Calculated properties

Within r2SCAN ΔSCF on r2SCAN+rVV10 geometries, a surface W atom (bonded to 10 W, and to Si of the adsorbate; 0.1 Å above the adsorbate-free surface's top heavy atom; one of 2 alike) beside reacted SiCl4 (split into ClSi (on W) and 3 × Cl (on W)) on clean W(110) (areal coverage of 0.88 per square nanometer) (remark: its lab check passed, but had no case like this; other products may be lower) is found to have a W 4f7/2 binding energy (referenced to the Fermi level, calibrated to one measured line) of 31.24 eV, a W 4f7/2 core-level shift with respect to the substrate line of -0.15 eV, a W 4f7/2 CLS in the initial-state approximation, relative to the substrate peak of 0.01 eV and a W 4f7/2 final-state shift vs. the substrate line of -0.16 eV.
A W atom (in F5W; bonded to 5 F, and to 2 O of the surface) of the adsorbed product of the step WF6 → WF5* + F* on Mo(110)-(2×1)-O (θ = 1/2, 3-fold hollow sites) (areal coverage of 0.89 per square nanometer) was studied in r2SCAN ΔSCF on r2SCAN+rVV10 geometries (remark: its lab check passed, but had no case like this; its calibration, in a metal, may not carry over; the product may have lower forms; less sure for a transition metal in a compound), where its W 4f7/2 binding energy (referenced to the Fermi level, calibrated to one measured line) equals 34.30 eV.